First-principles data

CuAuZnPbSe4 (space group I-4) by HSE06 → formation energy -0.3 eV per atom